Simulation summary

When a substitutional Pd impurity at the Al site (Pd_Al) in alpha-Al2O3 (charge -1, spin 1, about C3 symmetry, nucleus: Al with 6 O at 1.81 to 1.99 Å, 3.56 Å from the atom with the most spin, mean of 3 alike) is calculated with HSE06 hybrid DFT (remark: the isotropic part lacks core polarization), the smallest-magnitude principal value of the ²⁷Al hyperfine tensor is 0.44 MHz, the principal ²⁷Al hyperfine coupling of second-largest magnitude is 0.84 MHz and the aluminum-27 A-tensor principal value with the largest magnitude is 2.12 MHz.
We ran HSE06 hybrid DFT on a substitutional O impurity at the N site adjacent to a substitutional Si impurity at the Al site (O_N–Si_Al) in AlN (charge +1, spin 1/2, about Cs symmetry, nucleus: Al with 1 O at 1.82 Å and 3 N at 1.86 to 1.89 Å, 3.35 Å from the atom with the most spin, mean of 2 alike) (remark: this charge is never the stable one; the isotropic part lacks core polarization) and found that its smallest-magnitude principal value of the ²⁷Al hyperfine tensor is -2.59 MHz, its principal ²⁷Al hyperfine coupling of second-largest magnitude is -4.96 MHz and its aluminum-27 A-tensor principal value with the largest magnitude is -5.48 MHz.